First-principles data

α-cristobalite SiO2(101) with 4.9 single silanols per nm², band of the O-H stretch of OH bonded to Zn (one mode per cell) at the reacting site before the step Zn-O-H* + Hf(NMe2)4 → Zn-O-Hf(NMe2)3* + HNMe2 (earlier: ZnMe2 binds at O-H and loses Me as CH4, then H2O replaces the grafted group's Me with OH, releasing CH4), 1.6 nm² cell by DFT-PBEsol (remark: such values missed their lab check in r2SCAN+rVV10) -> harmonic frequency 3726 1/cm